Simulation summary

compound, case, functional, remark, ⁷¹Ga quadrupolar coupling constant C_Q [MHz], asymmetry parameter η of the electric field gradient tensor
a-InGaZnO4, "Ga atom (bonded to 4 O; 3.39 Å from the defect) at an O vacancy holding one H (charge -1; as H on metal; the missing O was bonded to 2 In and 2 Zn; nearest metals Zn at 1.6 Å, Zn at 2.2 Å, In at 2.3 Å, In at 2.6 Å and Zn at 3.1 Å)", r2SCAN meta-GGA, "such values missed their lab check; a learned potential made the glass; it may ionize in a larger cell; metals trap two of the electrons, and in HSE06 such forms are almost never as stable as charge +1; includes a lasting rearrangement of the glass; the sign means little, as η is near 1", -7.1, 0.90